Computed values

NaHgF3 [Pnma], (121) surface / r²SCAN+rVV10 (remark: perhaps lowered by a distortion) / surface energy 0.5 J/m2
Cs₂Te₃(110) slab [Cmc2₁, No. 36] / r²SCAN+rVV10 / surface energy 0.2 J/m2
O₆TeTm₂(201) slab [P4₂/mnm, No. 136] / r²SCAN / surface energy 1.5 J/m2
IrMnSi(201) slab [Pnma, No. 62] / r²SCAN / surface energy 2.0 J/m2
Al₂Li₃Zn(100) slab [I4₁/amd, No. 141] / r²SCAN / surface energy 1.0 J/m2
Ta7Ni6 [R-3m], (01-12) surface, no spin / r²SCAN / surface energy 2.8 J/m2
ordered Hf₀.₅Zr₀.₅(10-11) slab [P-6m2, No. 187] / r²SCAN / surface energy 2.0 J/m2
K₂S₃(221) slab [Cmc2₁, No. 36] / r²SCAN+rVV10 / surface energy 0.3 J/m2